Computed values

Ag₄Te₂Se in #12 / HSE06 / calculated electronic band gap: 0.00 eV
CsRbNaP in #164 / HSE06 / calculated electronic band gap: 1.05 eV
Nb₆NiGa₂ in #189 / r2SCAN / calculated electronic band gap: 0.00 eV
Ba₃CuTc₂O₉ in #12 / r2SCAN / calculated electronic band gap: 0.00 eV
AcPtBr in #164 / HSE06 / calculated electronic band gap: 1.10 eV
Ba₂SiTe₅ in #8 / r²SCAN+rVV10 / calculated electronic band gap: 0.40 eV
CsCrGeTe₃ in #11 / HSE06 / calculated electronic band gap: 0.93 eV
C₁₅H₂₂O₂ in #5 / HSE06 / calculated electronic band gap: 4.49 eV
ordered K₀.₅Na₀.₅TlCl₂ in #10 / HSE06 / calculated electronic band gap: 3.99 eV
Ge(SO₄)₂ (germanium(IV) sulfate) in #146 / HSE06 / calculated electronic band gap: 5.01 eV
YPt₂Zn₉ in #141 / r2SCAN / calculated electronic band gap: 0.00 eV
La₃CeCu₂O₈ in #99 / HSE06 / calculated electronic band gap: 0.00 eV